Calculated properties

When La2PdPt3Sn4 in P-4m2 is calculated with r2SCAN, the real part of the relative permittivity at 633 nm is -1.9 and the absorptive part ε2 of the complex permittivity for 633 nm light is 15.

When Sr2InSn5 in Immm is calculated with r2SCAN, the real part of the relative permittivity at 633 nm is -23 and the absorptive part ε2 of the complex permittivity for 633 nm light is 16.

We ran r2SCAN on tetragonal AgPd₆Mg₂ in P4₂/mnm and found that its real part of the relative permittivity at 633 nm is -7.4 and its absorptive part ε2 of the complex permittivity for 633 nm light is 18.

When Pd3Al2 in I4/mmm is calculated with r2SCAN, the real part of the relative permittivity at 633 nm is -10 and the absorptive part ε2 of the complex permittivity for 633 nm light is 7.1.

When orthorhombic Al₄Ni₂YCa in Amm2 is calculated with r2SCAN, the real part of the relative permittivity at 633 nm is 0.43 and the absorptive part ε2 of the complex permittivity for 633 nm light is 16.

We ran r2SCAN on trigonal PdBiSe in P3m1 and found that its real part of the relative permittivity at 633 nm is -5.5 and its absorptive part ε2 of the complex permittivity for 633 nm light is 33.

We ran r2SCAN on Nb6Rh5Ir in Immm and found that its real part of the relative permittivity at 633 nm is 5.6 and its absorptive part ε2 of the complex permittivity for 633 nm light is 34.

When CaLa2Pd4Ga2 in C2/m is calculated with r2SCAN, the real part of the relative permittivity at 633 nm is -5.2 and the absorptive part ε2 of the complex permittivity for 633 nm light is 13.

We ran r2SCAN on tetragonal Ni₂Mg₂Ca in I4/mmm and found that its real part of the relative permittivity at 633 nm is -8.4 and its absorptive part ε2 of the complex permittivity for 633 nm light is 20.

When tetragonal ZnCu₂Pd₉ in P4/mmm is calculated with r2SCAN, the real part of the relative permittivity at 633 nm is -13 and the absorptive part ε2 of the complex permittivity for 633 nm light is 18.

When tetragonal Pt₄Sr₂As₃ in I-4m2 is calculated with r2SCAN, the real part of the relative permittivity at 633 nm is 0.42 and the absorptive part ε2 of the complex permittivity for 633 nm light is 16.

When Ba2HfNbN4 in P4mm is calculated with r2SCAN, the real part of the relative permittivity at 633 nm is 3.8 and the absorptive part ε2 of the complex permittivity for 633 nm light is 1.5.

We ran r2SCAN on SrCu5 in F-43m and found that its real part of the relative permittivity at 633 nm is -5.6 and its absorptive part ε2 of the complex permittivity for 633 nm light is 13.

When Zr3Ni4Ge2Si2 in Immm is calculated with r2SCAN, the real part of the relative permittivity at 633 nm is 8.9 and the absorptive part ε2 of the complex permittivity for 633 nm light is 19.

We ran r2SCAN on trigonal BaAsTeO₆ in P312 and found that its real part of the relative permittivity at 633 nm is 4.1 and its absorptive part ε2 of the complex permittivity for 633 nm light is 0.02.

When trigonal Mn₂C in P-31m is calculated with r2SCAN, the real part of the relative permittivity at 633 nm is 0.23 and the absorptive part ε2 of the complex permittivity for 633 nm light is 19.

When orthorhombic FeCr₂B₂ in Immm is calculated with r2SCAN, the real part of the relative permittivity at 633 nm is 6.1 and the absorptive part ε2 of the complex permittivity for 633 nm light is 27.

We ran r²SCAN+rVV10 on YAgCuTe3 in P21/m and found that its real part of the relative permittivity at 633 nm is 8.4 and its absorptive part ε2 of the complex permittivity for 633 nm light is 6.0.

We ran r2SCAN on tetragonal SnAg₆Mg in P4/mmm and found that its real part of the relative permittivity at 633 nm is -18 and its absorptive part ε2 of the complex permittivity for 633 nm light is 12.

We ran r2SCAN on monoclinic ZnPtLa₂ in P2₁/m and found that its real part of the relative permittivity at 633 nm is -8.0 and its absorptive part ε2 of the complex permittivity for 633 nm light is 11.

We ran r2SCAN on rhombohedral Au₁₂Ag₅Ba₂ in R-3m and found that its real part of the relative permittivity at 633 nm is -13 and its absorptive part ε2 of the complex permittivity for 633 nm light is 11.

We ran r2SCAN on tetragonal AlInAu₂La in P4/nmm and found that its real part of the relative permittivity at 633 nm is -5.3 and its absorptive part ε2 of the complex permittivity for 633 nm light is 15.

When orthorhombic In₃Cu₂NiZrSc₂ in Amm2 is calculated with r2SCAN, the real part of the relative permittivity at 633 nm is -0.36 and the absorptive part ε2 of the complex permittivity for 633 nm light is 25.

We ran r2SCAN on orthorhombic Mn₃Ge in Pmmn and found that its real part of the relative permittivity at 633 nm is 3.8 and its absorptive part ε2 of the complex permittivity for 633 nm light is 20.

We ran r2SCAN on Tm6Zn23 in Fm-3m and found that its real part of the relative permittivity at 633 nm is -5.3 and its absorptive part ε2 of the complex permittivity for 633 nm light is 25.

We ran r2SCAN on hexagonal Sn₃IrRh₂Mg₃ in P-62m and found that its real part of the relative permittivity at 633 nm is 0.76 and its absorptive part ε2 of the complex permittivity for 633 nm light is 15.

We ran r2SCAN on rhombohedral Ga₃Zn₃Nb in R-3m and found that its real part of the relative permittivity at 633 nm is 8.2 and its absorptive part ε2 of the complex permittivity for 633 nm light is 11.

We ran r2SCAN on Ca6Mg2Ir in Fm-3m and found that its real part of the relative permittivity at 633 nm is -8.0 and its absorptive part ε2 of the complex permittivity for 633 nm light is 5.5.

When Hg2TlBr in Cmcm is calculated with r²SCAN+rVV10, the real part of the relative permittivity at 633 nm is 18 and the absorptive part ε2 of the complex permittivity for 633 nm light is 4.4.

We ran r2SCAN on PtSbSe in P3m1 and found that its real part of the relative permittivity at 633 nm is 2.1 and its absorptive part ε2 of the complex permittivity for 633 nm light is 31.

When rhombohedral Au₄Ca₃ in R-3 is calculated with r2SCAN, the real part of the relative permittivity at 633 nm is -5.4 and the absorptive part ε2 of the complex permittivity for 633 nm light is 16.

When Pd5AuP2 in Immm is calculated with r2SCAN, the real part of the relative permittivity at 633 nm is -7.9 and the absorptive part ε2 of the complex permittivity for 633 nm light is 14.